{"compound": "BBr3 adsorbed on W(110)", "method": "rev-vdW-DF2", "remark": "this method missed its lab check; some starts fell apart, so it may be short-lived", "adsorption energy (negative values indicate binding) [eV]": -0.81, "reaction energy to form it from the gases HBr, BH₃ and H₂ [eV]": -2.90}
{"compound": "SiH₃(NiPr₂) adsorption on the bare alpha-quartz SiO₂(0001) slab capped by siloxane bridges", "system": "coverage 0.70 per nm², intact", "method": "rev-vdW-DF2//r2SCAN+rVV10", "remark": "not checked against measurements", "E_ads (negative for stable adsorption) [eV]": -0.40}
{"compound": "GaEt3 adsorbed on Si0.5Ge0.5(100)-(2×1), with one H on each dimer atom", "system": "coverage 0.82 per nm², intact", "method": "RPBE-D3//r2SCAN+rVV10", "remark": "not checked against measurements; one random arrangement of the alloy", "E_ads (negative for stable adsorption) [eV]": -0.57}
{"compound": "Si₂H₆ on Si-terminated tetragonal WSi₂(112)", "method": "optB88-vdW//rev-vdW-DF2", "remark": "the same calculation in rev-vdW-DF2 missed its lab check", "adsorption energy (negative values indicate binding) [eV]": -0.46, "formation energy referenced to gas-phase SiH₄ and H₂ [eV]": -0.33}
{"compound": "EtOH adsorbed on Ge(100)-(2×1), with one OH and one H on each dimer, and every OH on the same side of the row", "system": "coverage 0.78 per nm², intact", "method": "HSE06-D3//r2SCAN+rVV10", "remark": "not checked against measurements", "E_ads (negative for stable adsorption) [eV]": -0.80}
{"compound": "Al(iPr-amd)Cl2 adsorbed on Al-terminated θ-CuAl2(001)", "system": "iPr-amd: N,N'-diisopropylacetamidinate", "method": "RPBE//rev-vdW-DF2", "remark": "the same calculation in rev-vdW-DF2 missed its lab check", "adsorption energy (negative values indicate binding) [eV]": 1.07, "formation energy referenced to solid Al and gas-phase CH₄, NH₃, HCl and H₂ [eV]": 6.03}
{"compound": "SiMe3(NMe2) adsorbed on bare TiN(100)", "system": "coverage 0.86 per nm², intact", "method": "r2SCAN+rVV10", "remark": "this method missed its lab check", "E_ads (negative for stable adsorption) [eV]": -1.21}
{"compound": "Ni(Me-amd)2 adsorbed on Si-terminated NiSi2(111)", "system": "Me-amd: N,N'-dimethylacetamidinate", "method": "r2SCAN+rVV10//rev-vdW-DF2", "remark": "the same calculation in rev-vdW-DF2 missed its lab check", "adsorption energy (negative values indicate binding) [eV]": -4.29, "E_f (vs. Ni(s), CH₄(g), NH₃(g), H₂(g)) [eV]": 7.41}
{"compound": "CoH(PF₃)₄ adsorbed on the Co (0001) facet", "method": "r2SCAN+rVV10//rev-vdW-DF2", "remark": "the same calculation in rev-vdW-DF2 missed its lab check", "adsorption energy (negative values indicate binding) [eV]": -0.76, "E_f (vs. Co(s), HF(g), PH₃(g), H₂(g)) [eV]": -9.19}
{"compound": "CH₃C(CH₂)CH₃ adsorbed on the Ir (111) facet", "method": "rev-vdW-DF2", "remark": "this method missed its lab check", "adsorption energy (negative values indicate binding) [eV]": -1.29, "formation energy referenced to gas-phase CH₄ and H₂ [eV]": 2.00}
{"compound": "Ta(NMe2)5 adsorbed on hydroxylated α-Al2O3(0001), with 15.3 bridging OH per nm²", "system": "coverage 0.73 per nm², intact", "method": "r2SCAN+rVV10", "remark": "not checked against measurements", "E_ads (negative for stable adsorption) [eV]": -0.90}
{"compound": "SiMe3Cl adsorbed on β-Si3N4(0001) with 6.0 OH and 6.0 NH per nm²", "system": "coverage 0.67 per nm², intact", "method": "CCSD(T)-corrected RPA+rSE//r2SCAN+rVV10", "remark": "not checked against measurements; the surface is metastable, as it has a lower form", "E_ads (negative for stable adsorption) [eV]": -0.38}
{"compound": "MoO₂Cl₂(ads) on Mo₅Si₃(110) with Si termination", "method": "rev-vdW-DF2", "remark": "this method missed its lab check", "adsorption energy (negative values indicate binding) [eV]": -2.66, "E_f (vs. Mo(s), HCl(g), H₂O(g), H₂(g)) [eV]": -3.16}
{"compound": "CO adsorbed on Mo(110) precovered with 6.2 O per nm²", "system": "1.12 nm² cell", "method": "RPBE//rev-vdW-DF2", "remark": "the same calculation in rev-vdW-DF2 missed its lab check on clean surfaces", "adsorption energy (negative values indicate binding) [eV]": -1.22, "E_ads − E_ads(clean surface), positive if weaker [eV]": 0.23}
{"compound": "Ta(NtBu)(NEt2)3 adsorbed on hydroxylated bixbyite Y2O3(111), with 3.1 bridging OH per nm²", "system": "coverage 0.52 per nm², intact", "method": "rev-vdW-DF2//r2SCAN+rVV10", "remark": "not checked against measurements", "E_ads (negative for stable adsorption) [eV]": -1.18}
{"compound": "PH₃ on the unhydroxylated clean wz-ZnO(10-10) surface", "system": "coverage 0.75 per nm², intact", "method": "ωB97M-V//r2SCAN+rVV10", "remark": "not checked against measurements", "E_ads (negative for stable adsorption) [eV]": -0.96}
{"compound": "ZnEt2 adsorbed on bare In0.5Ga0.5As(110)", "system": "coverage 0.51 per nm², intact", "method": "RPBE-D3//r2SCAN+rVV10", "remark": "the same calculation in r2SCAN+rVV10 missed its lab check; the alloy is an ordered stand-in", "E_ads (negative for stable adsorption) [eV]": -0.83}
{"compound": "C₂H₄ on Ni-terminated delta-Ni₂Si(100) (axes b < a < c)", "method": "RPBE//rev-vdW-DF2", "remark": "the same calculation in rev-vdW-DF2 missed its lab check", "adsorption energy (negative values indicate binding) [eV]": -0.79, "formation energy referenced to gas-phase CH₄ and H₂ [eV]": 1.64}
{"compound": "iPr-dad adsorbed on Si-terminated CoSi2(111)", "system": "iPr-dad: 1,4-diisopropyl-1,4-diazabutadiene", "method": "RPBE//rev-vdW-DF2", "remark": "the same calculation in rev-vdW-DF2 missed its lab check", "adsorption energy (negative values indicate binding) [eV]": -0.26, "reaction energy to form it from the gases CH₄, NH₃ and H₂ [eV]": 9.34}
{"compound": "CH₃Cl adsorbed on the Ru (0001) facet", "method": "r2SCAN+rVV10//rev-vdW-DF2", "remark": "the same calculation in rev-vdW-DF2 missed its lab check", "adsorption energy (negative values indicate binding) [eV]": -0.80, "reaction energy to form it from the gases CH₄, HCl and H₂ [eV]": 0.14}
{"compound": "AlMe3 adsorbed on AlN(10-10), with one F on each top Al and one H on each top N", "system": "coverage 1.08 per nm², intact", "method": "rev-vdW-DF2//r2SCAN+rVV10", "remark": "not checked against measurements; counts from the monomer, though the vapour can be largely dimers", "E_ads (negative for stable adsorption) [eV]": -0.75}
{"compound": "AlCl₃ on an a-HfO₂ slab with a surface density of 6.7 F per nm²", "system": "coverage 0.84 per nm², intact", "method": "r2SCAN+rVV10", "remark": "not checked against measurements; one small patch, and a learned potential made the glass; counts from the monomer, though the vapour can be largely dimers; the surface is metastable, as it has a lower form", "E_ads (negative for stable adsorption) [eV]": -2.34}
{"compound": "CH₄ on chlorinated rutile TiO₂(110) (2.6 terminal Cl and 2.6 bridging Cl per nm²)", "system": "coverage 0.87 per nm², intact", "method": "HSE06-D3//r2SCAN+rVV10", "remark": "not checked against measurements; depends on the slab's thickness", "E_ads (negative for stable adsorption) [eV]": -0.34}
{"compound": "SiH2(NMe2)2 adsorbed on bare cubic TaN(100), distorted", "system": "coverage 0.65 per nm², intact", "method": "vdW-DF2", "remark": "the same calculation in r2SCAN+rVV10 missed its lab check; the clean slab has a lower form in this method; the thin slab distorts; the surface is metastable, as it has a lower form", "E_ads (negative for stable adsorption) [eV]": -1.67}
{"compound": "I* on Si-terminated IrSi(011) (lattice axes b < a < c)", "method": "RPBE//rev-vdW-DF2", "remark": "the same calculation in rev-vdW-DF2 missed its lab check", "adsorption energy (negative values indicate binding) [eV]": -2.14, "formation energy referenced to gas-phase HI and H₂ [eV]": -1.11}
{"compound": "SiH2(NHtBu)2 adsorbed on Si(111), with one H on each top Si atom", "system": "coverage 0.65 per nm², intact", "method": "RPBE-D3//r2SCAN+rVV10", "remark": "not checked against measurements", "E_ads (negative for stable adsorption) [eV]": -0.43}
{"compound": "atomic Cl adsorbed on Si-terminated tetragonal MoSi2(112) precovered with 4.8 Cl per nm²", "system": "1.24 nm² cell", "method": "optB88-vdW//rev-vdW-DF2", "remark": "the same calculation in rev-vdW-DF2 missed its lab check on clean surfaces; the surface itself rearranges; the layer rearranges into a higher form than its reference, and a lower one may exist", "adsorption energy (negative values indicate binding) [eV]": -3.21, "E_ads − E_ads(clean surface), positive if weaker [eV]": 0.56}
{"compound": "AlCl3 adsorbed on GaN(0001), with H on three in four of the top Ga atoms", "system": "coverage 0.95 per nm², intact", "method": "HSE06-D3//r2SCAN+rVV10", "remark": "not checked against measurements; partly dissociated, with a bond stretched by over 18%; the slab has an unscreened polarization field; counts from the monomer, though the vapour can be largely dimers; a bond of the surface opens", "E_ads (negative for stable adsorption) [eV]": -2.57}
{"compound": "AlH₂(N(CH₃)₂) adsorbed at the Al-terminated (110) face of Al₃Ti", "method": "RPBE//rev-vdW-DF2", "remark": "the same calculation in rev-vdW-DF2 missed its lab check; some starts fell apart, so it may be short-lived", "adsorption energy (negative values indicate binding) [eV]": -1.41, "E_f (vs. Al(s), CH₄(g), NH₃(g), H₂(g)) [eV]": 1.36}
{"compound": "atomic H adsorbed on hydroxylated tetragonal SrTiO3(001), SrO-ended, with 3.3 OH that bridge two Sr and 3.3 lattice OH per nm²", "system": "coverage 0.83 per nm²", "method": "RPBE-D3//r2SCAN+rVV10", "remark": "not checked against measurements; a self-trapped state could be lower; the gap nearly closes, so it's sensitive to the cell and method; the real surface's reconstruction is left out; the surface is metastable, as it has a lower form", "E_ads (negative for stable adsorption) [eV]": -2.55, "adsorption energy relative to ½ H₂ [eV]": -0.26}
{"compound": "C₂H₂ adsorbed on monolayer MoS₂ (freestanding)", "system": "coverage 0.72 per nm², intact", "method": "ωB97M-V//r2SCAN+rVV10", "remark": "not checked against measurements", "E_ads (negative for stable adsorption) [eV]": -0.18}
{"compound": "thiophene adsorbed on amorphous Si2N2O with 1.7 NH2, 3.4 OH and 3.4 NH per nm²", "system": "coverage 0.85 per nm², intact", "method": "rev-vdW-DF2//r2SCAN+rVV10", "remark": "not checked against measurements; one small patch, and a learned potential made the glass; the surface is metastable, as it has a lower form", "E_ads (negative for stable adsorption) [eV]": -0.46}